DFT results

Formula	Symmetry	Method	Remark	E_f [eV atom⁻¹]
Cs₃KCu₃Ag	#25	PET-OMAD-S (machine-learned potential)	-	0.34
WSnS₂Te₂	#5	r2SCAN	-	-0.22
MgSiS₃	#148	r2SCAN	-	-0.98
Y₄Co₄InGa	#12	WC	doubtful: it includes the strain energy of another functional's geometry	-0.31